{"compound": "epsilon-dititanium nitride", "space_group": "#136", "method": "PBEsol", "density of states within about 0.2 eV of the Fermi level [states/eV per atom]": 0.476, "Drude plasma energy (mean over directions) [eV]": 3.908, "Drude plasma energy (in the basal plane) [eV]": 3.174, "Drude plasma energy (along c) [eV]": 5.066, "resistivity times mean free path, ρλ (mean over directions) [10⁻¹⁶ Ω m²]": 12.63, "resistivity times mean free path, ρλ (in the basal plane) [10⁻¹⁶ Ω m²]": 19.47}
{"compound": "In2GaAsBi2", "space_group": "#119", "system": "fixed In2GaAsSb2 cell", "method": "r2SCAN+SOC", "density of states within about 0.2 eV of the Fermi level [states/eV per atom]": 0.058}
{"compound": "GaAgZnCa", "space_group": "#216", "method": "LDA", "density of states within about 0.2 eV of the Fermi level [states/eV per atom]": 0.392, "mean Fermi velocity [10⁵ m/s]": 7.813}
{"compound": "Pb2CaAsBr2Cl", "space_group": "P4/mmm", "system": "on the lattice of Pb2CaSbBr2Cl", "method": "LAK", "density of states within about 0.2 eV of the Fermi level [states/eV per atom]": 0.046}
{"compound": "Hf3SSe2Te3", "space_group": "#156", "system": "under biaxial strain of -3% in the (0001) plane", "method": "r2SCAN", "density of states within about 0.2 eV of the Fermi level [states/eV per atom]": 0.197}
{"compound": "vulcanite cupric telluride", "space_group": "#59", "method": "HSE12s+SOC", "remark": "doubtful", "density of states within about 0.2 eV of the Fermi level [states/eV per atom]": 0.271}
{"compound": "Cu2PdSr", "space_group": "#166", "method": "WC", "remark": "doubtful", "density of states within about 0.2 eV of the Fermi level [states/eV per atom]": 0.387}
{"compound": "Ti3Nb", "space_group": "#139", "method": "OFR2", "density of states within about 0.2 eV of the Fermi level [states/eV per atom]": 1.581, "mean Fermi velocity [10⁵ m/s]": 2.574}
{"compound": "ordered Hf0.75Zr0.25N", "space_group": "#65", "method": "LDA", "density of states within about 0.2 eV of the Fermi level [states/eV per atom]": 0.305}
{"compound": "RuTi4", "space_group": "#87", "method": "SOGGA", "density of states within about 0.2 eV of the Fermi level [states/eV per atom]": 1.317}
{"compound": "Pt2TiS2Se4", "space_group": "#156", "method": "HSE06+D3(BJ)", "density of states within about 0.2 eV of the Fermi level [states/eV per atom]": 0.155, "shear modulus (Hill average) [GPa]": 39.04, "Young's modulus (Hill average) [GPa]": 95.82, "elastic constant C11 [GPa]": 179.3, "elastic constant C12 [GPa]": 54.76, "elastic constant C13 [GPa]": 30.89}
{"compound": "V3S5Se", "space_group": "#156", "method": "LDA", "density of states within about 0.2 eV of the Fermi level [states/eV per atom]": 0.846, "spin polarisation near the Fermi level [%]": -17.53, "largest spin moment on one atom [μB]": 0.529}
{"compound": "FeLuY2O", "space_group": "#123", "system": "at a pressure of 15 GPa", "method": "r2SCAN+rVV10", "density of states within about 0.2 eV of the Fermi level [states/eV per atom]": 0.893, "spin polarisation near the Fermi level [%]": -7.90, "largest spin moment on one atom [μB]": 2.843}
{"compound": "Mo2NbSe2Te4", "space_group": "#156", "system": "at a pressure of 4.5 GPa", "method": "vdW-DF3-opt1", "density of states within about 0.2 eV of the Fermi level [states/eV per atom]": 0.398}
{"compound": "CdGa4Bi4O", "space_group": "R3m", "method": "HSE06", "density of states within about 0.2 eV of the Fermi level [states/eV per atom]": 0.050}
{"compound": "GaSrSi", "space_group": "#47", "method": "HSE12+SOC", "density of states within about 0.2 eV of the Fermi level [states/eV per atom]": 0.280}
{"compound": "In2GaZnAu4Ba2", "space_group": "#21", "system": "under biaxial strain of -1% in the (001) plane", "method": "LDA", "density of states within about 0.2 eV of the Fermi level [states/eV per atom]": 0.568}
{"compound": "ZnPtSr2", "space_group": "#38", "method": "LDA", "density of states within about 0.2 eV of the Fermi level [states/eV per atom]": 0.557, "mean Fermi velocity [10⁵ m/s]": 4.574}
{"compound": "CuGe2Bi3", "space_group": "#44", "method": "LDA", "density of states within about 0.2 eV of the Fermi level [states/eV per atom]": 0.210}
{"compound": "PtRhRuNb", "space_group": "#47", "method": "PBEsol", "density of states within about 0.2 eV of the Fermi level [states/eV per atom]": 0.540, "mean Fermi velocity [10⁵ m/s]": 5.185, "shear modulus (Hill average) [GPa]": 174.3, "Young's modulus (Hill average) [GPa]": 436.5, "Drude plasma energy (mean over directions) [eV]": 5.481, "resistivity times mean free path, ρλ (mean over directions) [10⁻¹⁶ Ω m²]": 10.09}
{"compound": "Sn2SSeTe2", "space_group": "#156", "system": "(0001) in-plane biaxial strain of +2%, no out-of-plane cell relaxation", "method": "LDA (VWN)", "density of states within about 0.2 eV of the Fermi level [states/eV per atom]": 0.344}
{"compound": "Mg2ScSn", "space_group": "P4/mmm", "system": "at 6 GPa", "method": "WC", "density of states within about 0.2 eV of the Fermi level [states/eV per atom]": 0.362, "mean Fermi velocity [10⁵ m/s]": 6.439}
{"compound": "Hf2O", "space_group": "P-3m1", "method": "r2SCAN", "density of states within about 0.2 eV of the Fermi level [states/eV per atom]": 0.214, "mean Fermi velocity [10⁵ m/s]": 7.117, "shear modulus (Hill average) [GPa]": 114.7, "Young's modulus (Hill average) [GPa]": 287.1, "elastic constant C11 [GPa]": 346.3, "elastic constant C12 [GPa]": 111.2}
{"compound": "InZr3N", "space_group": "#47", "method": "mBEEF", "density of states within about 0.2 eV of the Fermi level [states/eV per atom]": 0.632}